First-principles data

compound & space group & system & functional & remark & result & expt. \\
\hline
monoclinic ZrO2 & P21/c & Mn on Zr's site, net spin 4 μB at charge -1 and 5 μB at charge -2 & HSE06 & - & transition level above valence band (-1/-2) 2.76 eV; transition level below conduction band (-1/-2) 2.53 eV & - \\
wurtzite GaN & - & Li–Zn defect pair (Li_Ga–Zn_Ga), total magnetic moment 1 μB for q = -2 and 0 μB for q = -3 & r2SCAN & the pair isn't bound at some charges; this method missed its lab check & transition level above valence band (-2/-3) 1.54 eV; transition level below conduction band (-2/-3) 0.83 eV & - \\
AlGa7As8 & F-43m, cubic & B substituting for As, ordered-alloy host, Wyckoff position 16e, coordinated by 4 Ga atoms (mean bond length 2.46 Å) & r²SCAN with HSE06 band edges & spin-orbit coupling matters here, and is left out & transition level above valence band (0/-2) 0.24 eV; transition level below conduction band (0/-2) 1.25 eV & - \\
beta-Si3N4 & P63/m, hexagonal & P–vacancy defect pair (P_Si–V_N), 3-coordinate N site, mean N–Si bond length 1.74 Å, spin-only moments 1 μB (charge -1) and 0 μB (charge -2) & r2SCAN & one charge is never the lowest (negative U); this method missed its lab check & transition level above valence band (-1/-2) 3.63 eV; transition level below conduction band (-1/-2) 1.36 eV & - \\
substitutional defect Co_Zr in an unsupported 1T-ZrS2 sheet one monolayer thick & - & - & r²SCAN+rVV10 + spin-orbit coupling & such values missed their lab check & transition level above valence band (0/-1) 0.44 eV; transition level below conduction band (0/-1) 1.05 eV; transition level relative to the vacuum level (0/-1) -6.32 eV; transition level above valence band (-1/-2) 1.46 eV; transition level below conduction band (-1/-2) 0.03 eV; transition level relative to the vacuum level (-1/-2) -5.30 eV & - \\
cubic BP & - & Ir substituting for B & r²SCAN with HSE06 band edges & spin-orbit coupling matters here, and is left out; less sure for a partly filled d or f shell & transition level above valence band (+2/+1) 0.38 eV; transition level below conduction band (+2/+1) 1.58 eV; transition level above valence band (+1/0) 0.97 eV; transition level below conduction band (+1/0) 0.99 eV & - \\
Zn7MgSe8 & F-43m, cubic & Sb substituting for Mg, alloy with ordered site occupancies & DD-RSH-CAM & - & transition level above valence band (0/-1) 2.94 eV; transition level below conduction band (0/-1) 0.26 eV & - \\
rhombohedral BaTiO3 & R3m & W on Ti's site & HSE06 & spin-orbit coupling matters here, and is left out; less sure for a partly filled d or f shell; the host's gap is unsure & transition level above valence band (+2/+1) 3.31 eV; transition level below conduction band (+2/+1) 0.85 eV & - \\
interstitial W in a-SiN:H with 20 at.% H & - & ground-state site in each structural model, averaged over models & DD-PBE0 on r²SCAN geometries & not checked against measurements; the glass is a bond-switching model; the guest binds to a flaw of the glass in some cells & transition level above valence band (+4/+2) 1.17 eV & - \\
sinoite (Si2N2O) & - & N–H defect pair (N_O–H_i), most stable geometry for each charge state & HSEsol & the pair may not be bound; not checked against measurements & transition level above valence band (0/-2) 5.52 eV; pressure coefficient of the transition level's height above the valence band (0/-2) 33 meV/GPa; pressure coefficient of the transition level's depth below the conduction band (0/-2) 26 meV/GPa & - \\
zincblende ZnS & - & H substituting for S & DD-RSH-CAM & this method missed its lab check & transition level above valence band (+1/-1) 3.00 eV; transition level below conduction band (+1/-1) 1.09 eV & - \\
Al atom dissolved interstitially in amorphous GeSe2 & - & ground-state site in each structural model, averaged over models & r²SCAN+rVV10 on r²SCAN geometries & not checked against measurements; a learned potential made the glass; the guest binds to a flaw of the glass in some cells; a charge between them is left out, as it didn't stay on the guest; inside a band & transition level above valence band (+3/+1) -0.47 eV & - \\
cubic TiSrO3 & Pm-3m, cubic & Be substituting for Ti & r²SCAN with HSE06 band edges & the host's gap is unsure; the carriers probably lie mostly on the host's atoms & transition level above valence band (+2/-2) 0.99 eV; transition level below conduction band (+2/-2) 2.34 eV & - \\
rhombohedral AlLaO3 & - & Co substituting for Al, most stable geometry for each charge state & HSE06 & not checked against measurements & transition level above valence band (0/-1) 2.64 eV & - \\
cubic InP & F-43m, cubic & Os substituting for In, most stable geometry for each charge state & HSE06 & - & transition level above valence band (+1/0) 1.04 eV; pressure coefficient of the transition level's height above the valence band (+1/0) -10 meV/GPa; pressure coefficient of the transition level's depth below the conduction band (+1/0) 99 meV/GPa & - \\
polar orthorhombic HfO2 & Pca21, orthorhombic & Sr substituting for Hf, total magnetic moment 0 μB for q = 0 and 1 μB for q = -1 & HSE06 & one charge is never the lowest (negative U) & transition level above valence band (0/-1) 1.30 eV; transition level below conduction band (0/-1) 4.79 eV & - \\
zincblende AlAs & - & Cr substituting for Al, total magnetic moment 2 μB for q = +1 and 3 μB for q = 0 & r2SCAN & may be a broken-symmetry spin state; this method missed its lab check & transition level above valence band (+1/0) 0.41 eV; transition level below conduction band (+1/0) 1.40 eV & - \\
alpha-Ga2O3 & R-3c, rhombohedral & Ba substituting for Ga & HSE06 & the host's gap may be too narrow; not checked against measurements & transition level above valence band (0/-1) 1.38 eV; transition level below conduction band (0/-1) 3.26 eV & - \\
argutite (GeO2) & - & Ru substituting for Ge, total magnetic moment 3 μB for q = +1 and 2 μB for q = 0 & r2SCAN & this method missed its lab check & transition level above valence band (+1/0) 0.33 eV; transition level below conduction band (+1/0) 2.18 eV & - \\
2H-WS2 & P63/mmc, hexagonal & C substituting for S, total magnetic moment 0 μB for q = 0 and 1 μB for q = -1 & r2SCAN & this method missed its lab check & transition level above valence band (0/-1) 0.35 eV; transition level below conduction band (0/-1) 0.74 eV & - \\
Ta_Mo-V_Te defect pair in a free-standing 2H-MoTe2 monolayer & - & - & dielectric-dependent range-separated hybrid r²SCAN & a charge is only barely stable; such values missed their lab check & transition level above valence band (+1/0) 0.11 eV; transition level below conduction band (+1/0) 1.80 eV; transition level relative to the vacuum level (+1/0) -5.29 eV & - \\
wurtzite AlN & P63mc & C on N's site next to Y on Al's site, in its lowest form at each charge & DD-r²SCAN & the pair may not be bound; not checked against measurements & transition level above valence band (0/-1) 3.08 eV; pressure coefficient of the transition level's height above the valence band (0/-1) 5 meV/GPa; pressure coefficient of the transition level's depth below the conduction band (0/-1) 39 meV/GPa & - \\
zincblende GaAs & F-43m, cubic & W substituting for Ga, most stable geometry for each charge state & DD-r²SCAN & the spin is unsure & transition level above valence band (+1/0) 0.96 eV; pressure coefficient of the transition level's height above the valence band (+1/0) -13 meV/GPa; pressure coefficient of the transition level's depth below the conduction band (+1/0) 127 meV/GPa & - \\
Al3InAs4 & P-43m, cubic & Pd at an interstitial site, alloy with ordered site occupancies & r²SCAN with HSE06 band edges & a lower state may be missing; less sure for a partly filled d or f shell & transition level above valence band (+1/0) 0.19 eV; transition level below conduction band (+1/0) 1.96 eV & - \\
ZnMgSe2 & P-4m2, tetragonal & Hf substituting for Zn, alloy with ordered site occupancies & DD-RSH-CAM & spin-orbit coupling matters here, and is left out; less sure for a partly filled d or f shell; a charge may not be stable & transition level above valence band (+1/0) 3.39 eV; transition level below conduction band (+1/0) 0.36 eV; transition level above valence band (0/-1) 3.58 eV; transition level below conduction band (0/-1) 0.17 eV & - \\
zirconium ad-atom on a single freestanding sheet of 2H-phase MoSe2 & - & - & rev-vdW-DF2 & such values missed their lab check & transition level above valence band (+2/+1) -0.11 eV; transition level below conduction band (+2/+1) 1.60 eV; transition level relative to the vacuum level (+2/+1) -5.64 eV & - \\
MgZnO2 & Pmc21 & interstitial C, an ordered alloy & r²SCAN with HSE06 band edges & a lower state may be missing; a charge may not be stable; the host's gap may be too narrow & transition level above valence band (+2/+1) 2.34 eV; transition level below conduction band (+2/+1) 1.52 eV & - \\
an adatom of Si on free-standing monolayer WSi2N4 & - & - & r²SCAN+rVV10 & such values missed their lab check & transition level above valence band (+1/0) 0.11 eV; transition level below conduction band (+1/0) 2.14 eV; transition level relative to the vacuum level (+1/0) -5.11 eV; transition level above valence band (0/-1) 1.86 eV; transition level below conduction band (0/-1) 0.38 eV; transition level relative to the vacuum level (0/-1) -3.36 eV & - \\
hexagonal La2O3 & P-3m1, trigonal & C substituting for La, total magnetic moment 1 μB for q = -4 and 0 μB for q = -5 & HSE06 & the same atoms are lower as another defect; an unsure charge correction & transition level above valence band (-4/-5) 4.36 eV; transition level below conduction band (-4/-5) 0.88 eV & - \\
3C-SiC & F-43m & Sc on Si's site, net spin 1 μB at charge 0 and 0 μB at charge -1 & HISS & this method missed its lab check & transition level above valence band (0/-1) 0.81 eV; transition level below conduction band (0/-1) 1.94 eV & SiC (6H, P63mc): defect level above the valence band 0.24 eV (for Sc, acceptor, first of two levels, thermal ionisation energy), defect level above the valence band 0.24 eV (for Sc, acceptor) \\
bixbyite In2O3 & Ia-3, cubic & vacancy–F defect pair (V_In–F_i), 6-coordinate In site, mean In–O bond length 2.19 Å, spin-only moments 1 μB (charge -1) and 0 μB (charge -2) & HSE06 & one charge is never the lowest (negative U); the same atoms are lower as another defect; it has rearranged away from the named sites & transition level above valence band (-1/-2) 1.52 eV; transition level below conduction band (-1/-2) 1.08 eV & - \\
zinc substituted on the Sn sublattice and paired with a neighbouring S vacancy in free-standing 1T-SnS2 monolayer & - & - & rev-vdW-DF2 & one charge is never the lowest in HSE06 (negative U); such values missed their lab check & transition level above valence band (+1/0) 0.06 eV; transition level below conduction band (+1/0) 1.43 eV; transition level relative to the vacuum level (+1/0) -6.89 eV & - \\